Computed values

Formula; Space group; System; Method; Remark; Result
trirutile VTa2O6; -; +1% biaxial strain parallel to (001); PBEsol+DMFT; not the ground state; "largest lasting moment of a d shell in the paramagnet 2.894 μB; largest instantaneous moment of a d shell 2.994 μB"
Pt2W2NbTa3; #25; -; PBEsol+DMFT; -; "largest lasting moment of a d shell in the paramagnet 0.092 μB; largest instantaneous moment of a d shell 1.727 μB; mass enhancement of the quasiparticles 1.020"
CoRu3NbTi3; #99; -; PBEsol+DMFT; -; "largest lasting moment of a d shell in the paramagnet 0.864 μB; largest instantaneous moment of a d shell 1.745 μB; mass enhancement of the quasiparticles 1.869"
ZnPt5Co4; #123; -; PBEsol+DMFT; -; "largest lasting moment of a d shell in the paramagnet 1.332 μB; largest instantaneous moment of a d shell 1.826 μB; mass enhancement of the quasiparticles 2.940"
Cu5Rh; #10; -; PBEsol+DMFT; -; "largest lasting moment of a d shell in the paramagnet 0.160 μB; largest instantaneous moment of a d shell 1.146 μB; mass enhancement of the quasiparticles 1.151"
NiPt2Co3Mo2; #119; -; PBEsol+DMFT; -; "largest lasting moment of a d shell in the paramagnet 0.386 μB; largest instantaneous moment of a d shell 1.789 μB; mass enhancement of the quasiparticles 1.410"
AuIrTi4; #123; -; PBEsol+DMFT; -; "largest lasting moment of a d shell in the paramagnet 0.103 μB; largest instantaneous moment of a d shell 1.660 μB; mass enhancement of the quasiparticles 1.130"
NiFe4Mn5; #123; -; PBEsol+DMFT; -; "largest lasting moment of a d shell in the paramagnet 3.009 μB; largest instantaneous moment of a d shell 3.304 μB"
Au4Ni; #71; lattice parameters set to PdAu4 values; PBEsol+DMFT; -; "largest lasting moment of a d shell in the paramagnet 0.585 μB; largest instantaneous moment of a d shell 1.025 μB; mass enhancement of the quasiparticles 2.497"
Ni7Mo6; #166; +2% uniaxial strain parallel to [1-100]; PBEsol+DMFT; -; "largest lasting moment of a d shell in the paramagnet 0.185 μB; largest instantaneous moment of a d shell 1.804 μB; mass enhancement of the quasiparticles 1.357"
Ti5ZnSi2; I4/mmm; -; PBEsol+DMFT; -; "largest lasting moment of a d shell in the paramagnet 0.258 μB; largest instantaneous moment of a d shell 1.707 μB; mass enhancement of the quasiparticles 1.231"
Cr5CsSe8; #12; pressure: 1.5 GPa; PBEsol+DMFT; -; "largest lasting moment of a d shell in the paramagnet 3.192 μB; largest instantaneous moment of a d shell 3.404 μB"